{"formula": "triclinic GaSe2", "sg": "P-1, No. 2", "xc": "r²SCAN+rVV10", "occupation n_4s per Ga atom": 1.0, "occupied Ga 4s band centre relative to the VBM [eV]": -7.75, "occupation n_4p per Ga atom": 1.7, "occupation n_4p per Se atom": 4.3, "occupied Se 4p band centre relative to the VBM [eV]": -3.31}
{"formula": "orthorhombic Cd(VO)2(PO4)2", "sg": "Fdd2, No. 43", "xc": "r²SCAN+U", "principal component of the electric field gradient at the cadmium site [×10²¹ V/m²]": 10.8, "EFG asymmetry parameter η at the Cd site": 0.14, "principal component of the electric field gradient at the vanadium site [×10²¹ V/m²]": -2.46, "EFG asymmetry parameter η at the V site": 0.93, "V quadrupolar coupling magnitude [MHz]": 3.09, "highest-frequency V NQR line [MHz]": 0.600}
{"formula": "monoclinic Ba2CaIr3O12", "sg": "C2/m, No. 12", "xc": "r²SCAN", "DOS at the Fermi level [per eV per atom]": 0.21}
{"formula": "C12H7Cl2NO6", "sg": "Pc", "xc": "r²SCAN+rVV10", "average Bader charge of C [e]": 0.54, "average Bader charge of H [e]": 0.36, "average Bader charge of O [e]": -1.21, "average Bader charge of N [e]": -1.37, "average Bader charge of Cl [e]": -0.22}
{"formula": "Sc3AgZn2", "sg": "P4/mmm", "xc": "r²SCAN", "resistivity–mean free path product along the worst axis [×10⁻¹⁶ Ω m²]": 14.3}
{"formula": "tetragonal Rh3ZnIn2", "sg": "P4/mmm, No. 123", "xc": "r²SCAN", "DOS at the Fermi level [per eV per atom]": 0.23}
{"formula": "orthorhombic ordered Mg7Ga0.5Al0.5", "sg": "Amm2, No. 38", "xc": "r²SCAN", "occupation n_4s per Ga atom": 1.7, "DOS-weighted average of E − E_F over occupied Ga 4s states [eV]": -5.95, "occupation n_4p per Ga atom": 3.3, "DOS-weighted average of E − E_F over occupied Ga 4p states [eV]": -2.79, "occupation n_3p per Al atom": 3.2, "DOS-weighted average of E − E_F over occupied Al 3p states [eV]": -2.79}
{"formula": "orthorhombic SrLaPt10", "sg": "Pmmm, No. 47", "xc": "r²SCAN", "reflectance (λ = 450 nm) [%]": 58, "reflectance (λ = 550 nm) [%]": 65, "reflectance (λ = 633 nm) [%]": 64, "reflectance (λ = 650 nm) [%]": 63}